Mg3Hf3NiPd5 [Cmm2] was studied in PBEsol, where its V/N equals 16.8 Å3/atom.